{"compound": "NH2 on amorphous SiO2 (4.1 F per nm²)", "system": "coverage 0.69 × 10¹⁴ cm⁻², molecular state", "method": "r2SCAN+rVV10", "remark": "one small patch, and a learned potential made the glass; the surface is metastable, as it has a lower form", "Bader charge on the adsorbate (net, positive for electron loss) [e]": 0.00, "adsorption-induced change in vacuum level, ΔE_vac [eV]": -0.72, "adsorbate spin magnetic moment from Hirshfeld partitioning (absolute value) [μ_B]": 0.89}
{"compound": "HF2⁻ attack on Ge(SiH3)F2–H (molecular model of SiGe) in water with rupture of the Ge–H bond", "system": "plus 3 explicit H2O, etchant conc. 1 M, proceeding associatively", "method": "r2SCAN-D4/SMD//B3LYP-D4", "remark": "this method missed its lab check; the change with temperature is unreliable; ωB97M-V's barriers for Ge and SiGe are far above those from measured etch rates", "log10(k_Eyring/s⁻¹) per bond at 80 °C with 1 mol/L etchant": 0.7}
{"compound": "2H-MoS2", "space_group": "P6_3/mmc, no. 194", "system": "H interstitial, 2H polytype, at the measured lattice, charge +1, atom: Mo with 6 S at 2.37 to 2.42 Å, 3.4 Å from the defect", "method": "PBEsol ΔSCF on r2SCAN geometries", "remark": "such values missed their lab check, which had only other elements", "Mo 3d core-level shift relative to the perfect crystal [eV]": 0.44}
{"compound": "the aqueous cleavage of the Si-N bond of Si(NH2)F2-NH2 (a cluster model of silicon nitride) by water (helped by H3PO4)", "system": "3 further explicit waters, etchant at 1 mol/L, associative path", "method": "ωB97M-V/C-PCM//B3LYP-D4", "remark": "this method missed its lab check; the change with temperature is unreliable; ωB97M-V's Si-N barriers are far below those from measured etch rates", "log10(k_Eyring/s⁻¹) per bond at 80 °C with 1 mol/L etchant": 3.1, "log10(k_Eyring/s⁻¹) per bond at 160 °C with 1 mol/L etchant": 4.8}
{"compound": "polar orthorhombic HfO2(001) thin film (space group Pca2_1) with silicon-terminated CoSi2(001) top and bottom electrodes shorted together", "system": "8 cation planes thick, fluorite-type CoSi2 strained to fit the film, abrupt single-domain model, polarization counted from cubic fluorite, at the interface that the polarization points away from", "method": "r2SCAN+rVV10", "remark": "not checked against measurements; the electrode is strained by up to 5.6%", "distance along the interface normal from the film's last cations to the 1st electrode layer [Å]": 2.84, "buckling of the interfacial electrode plane [Å]": 0.10, "areal charge density σ of the nearer electrode half from Bader analysis [e/nm²]": 4.16, "mean Bader charge on the outermost oxygen atoms of the film [e]": -1.49, "maximum protrusion of film oxygen beyond the film's outermost cations [Å]": 1.21}
{"compound": "As1 In1", "space_group": "F-43m, no. 216", "system": "90° Shockley partials, Burgers vector 1/6⟨112⟩, line along ⟨110⟩, glide plane (111), core structure: glide set, with the double-period reconstruction, dipole array with cores 21 Å apart", "method": "r2SCAN meta-GGA", "remark": "not checked against measurements", "Kb²/4π [eV/Å]": 0.126, "volume change per unit dislocation length, As/In core average [Å³/Å]": 0.2}
{"compound": "Ru", "space_group": "P6_3/mmc, no. 194", "system": "tungsten on the ruthenium sublattice at the γus configuration for (0001) slip by 1/3[1-100]", "method": "PBEsol on r2SCAN geometries", "remark": "not checked against measurements; the reference site may not be converged", "segregation energy at the site closest to the fault plane (negative = bound) [eV]": -0.110}
{"compound": "B1 P1", "space_group": "F-43m, no. 216", "system": "interstitial-type Frank partial dislocation, Burgers vector b = 1/3⟨111⟩, dislocation line ∥ ⟨110⟩, stacking fault plane (111), most stable core found, periodic dipole array, core–core distance 16 Å", "method": "r2SCAN meta-GGA", "remark": "not checked against measurements", "Kb²/4π [eV/Å]": 0.687, "volume change per unit dislocation length, B/P core average [Å³/Å]": 2.6}
{"compound": "the reaction Al(CH3)Cl* → AlCl* + CH3* on Al/Sc-terminated Al3Sc(111)", "method": "harmonic transition-state theory on optB88-vdW//rev-vdW-DF2", "remark": "the same calculation in rev-vdW-DF2 missed its lab check on barriers", "log₁₀ of the forward rate constant kf (s⁻¹) at 200 °C": -0.1, "log₁₀ of the forward rate constant kf (s⁻¹) at 300 °C": 2.0, "log₁₀ of the forward rate constant kf (s⁻¹) at 400 °C": 3.5, "base-10 logarithm of the per-site reverse rate constant in s⁻¹ at 300 °C and unit coverages": 6.1}
{"compound": "SiH2I2 adsorbed on Si-terminated t-MoSi2(112)", "method": "optB88-vdW//rev-vdW-DF2", "remark": "the same calculation in rev-vdW-DF2 missed its lab check on binding energies", "harmonic Gibbs free energy of adsorption at 10 Pa and 200 °C [eV]": 0.58, "harmonic Gibbs free energy of adsorption at 10 Pa and 300 °C [eV]": 0.84, "harmonic Gibbs free energy of adsorption at 10 Pa and 400 °C [eV]": 1.09}
{"compound": "m-HfO2", "system": "Ti interstitial, charge +2, atom: Ti with 6 O at 1.93 to 2.50 Å and 2 Hf at 2.53 Å, part of the defect", "method": "r2SCAN meta-GGA", "remark": "the ground state's spin is unsure", "Ti Bader charge q (ground state) [e]": 1.62}
{"compound": "wurtzite ZnO", "space_group": "P63mc", "system": "Cu on Zn's site next to a vacancy of Zn, charge -2, spin 1/2, about Cs symmetry", "method": "PBEsol on HSE06 geometries", "sum of Cu atomic spin populations [electrons]": 0.55, "sum of O atomic spin populations [electrons]": 0.41, "sum of Zn atomic spin populations [electrons]": 0.04}
{"compound": "wurtzite ZnO with Be on 25% of the cation sites", "system": "(0001) film at +3% biaxial strain, one quasi-random Zn36Be12O48 cell", "method": "DFT (PBEsol)", "remark": "the same calculation in r2SCAN+rVV10 missed its lab check", "high-frequency dielectric constant perpendicular to the c axis": 4.38, "εzz^∞ (z ∥ c)": 4.43}
{"compound": "LaNi2B2C", "space_group": "I4/mmm", "system": "r2SCAN structure", "method": "r2SCAN with spin–orbit coupling", "ρ₀λ product along a (constant mean free path approximation) [×10⁻¹⁶ Ω m²]": 10.4, "ρλ along the c axis at constant λ [×10⁻¹⁶ Ω m²]": 20.4, "ρ0λ from the directionally averaged conductivity in the constant-mean-free-path approximation [×10⁻¹⁶ Ω m²]": 12.4}
{"compound": "Ge1 Li2 Zn1", "space_group": "P6_3/mmc, no. 194", "system": "r2SCAN-relaxed structure", "method": "r2SCAN with spin–orbit coupling", "ballistic conductance per unit area across the (0001) plane [×10¹⁵ S/m²]": 0.0626, "ballistic conductance per unit area across the (10-10) plane [×10¹⁵ S/m²]": 0.172, "ballistic conductance per unit area across the (11-20) plane [×10¹⁵ S/m²]": 0.172, "ballistic conductance per unit area across the (10-11) plane [×10¹⁵ S/m²]": 0.161}
{"compound": "a-InGaZnO (In:Ga:Zn = 3:2:1)", "system": "O atom (bonded to 2 In and 1 Ga; 3.05 Å from the defect) at an O vacancy (charge 0; the missing O was bonded to 3 In and 1 Ga; nearest metals Ga at 1.4 Å, In at 1.8 Å, In at 2.3 Å, In at 2.9 Å and Ga at 3.7 Å)", "method": "r2SCAN meta-GGA", "remark": "not checked against measurements; a learned potential made the glass; the structure isn't a minimum in HSE06; with the core hole its sign may differ", "ΔEB(O 1s, initial state) with respect to the pristine-film O average [eV]": -0.53, "initial-state ΔBE(O 1s) vs. the same atom without the defect [eV]": -0.25}